Computed values

| formula | space group | system | expt. | theory | remark | result |
|---|---|---|---|---|---|---|
| marrite (AgAsPbS₃) | - | (001) slab, 10.8 Å thick | - | HSE | - | γ_surf 0.22 J/m^2 |
| CuIn₃Ir₂Mg₃(10-10) | P-62m, hexagonal | 19.8 Å thick | - | TM | - | electron work function 4.16 eV |
| Cu₇In₆(10-11) | R-3m, rhombohedral | 4.4 Å thick | - | r2SCAN+D3(BJ)-ATM | - | density of states within about 0.2 eV of the Fermi energy 0.463 states/eV per atom |
| Au₂CsP(010) | Cmcm, orthorhombic | 14.4 Å thick | - | GAM | - | VBM depth below vacuum 3.11 eV |
| RuO₂ (ruthenium oxide) | C2/m, monoclinic | (001) slab, 10.8 Å thick | - | HSE03 | - | density of states within about 0.2 eV of the Fermi energy 0.339 states/eV per atom |
| KAg2 | P63/mmc | (10-10) surface, 14.9 Å film | - | HSE | doubtful | electron work function 2.30 eV |
| NiZnAs | P4/nmm | (001) surface, 16.6 Å film | - | HSE | doubtful: it includes the strain energy of another functional's geometry | γ_surf 1.00 J/m^2 |
| LaMgPd₂(11-20) | R-3m, rhombohedral | 9.0 Å thick | - | r²SCAN | - | electron work function 3.53 eV |
| CN₂Zr₈(010) | C2/m, monoclinic | 7.7 Å thick | - | MS-B86bl | - | electron work function 2.89 eV |
| Bi3SbSe4Cl4 | Cm | - | - | DD-r2SCANH | - | computed band gap 1.82 eV |
| Mg₂SiO₄ (magnesium orthosilicate) | Cmc2₁, orthorhombic | Ca-on-Mg substitution (4-fold site), 1 out of 12 | - | HSE | doubtful: it includes the strain energy of another functional's geometry | substitution energy E_sub -0.16 eV |
| CuMg₅O₆ | C2/m, monoclinic | Ag-on-Cu substitution, 1 out of 4 | - | r²SCAN | - | substitution energy E_sub 1.88 eV |
| CrV₄W₃(110) | P4/mmm, tetragonal | 10.7 Å thick | - | HSE | - | electron work function 4.92 eV |
| As₂In₃P | P3m1, trigonal | neutral In vacancy defect (site 3 of 6), 48 atoms/cell | - | r2SCAN+rVV10 | doubtful: the moment doesn't fit the electron count, so bands are partly filled on this k-mesh | total spin magnetic moment of the cell 0.556 Bohr magnetons; largest on-site spin moment 0.121 Bohr magnetons |
| Ni₂Sn₃ | - | (0001)-cut slab, thickness ~11 Å, Au replacing the outermost Ni atoms | - | SOGGA | - | electron work function 4.26 eV |
| beta-calcium nitride(10-10) | - | 3.5 Å thick | bulk Ca3N2 (α, anti-bixbyite, Ia-3): band gap 1.55 eV | TASK | - | computed Eg^dir 1.165 eV |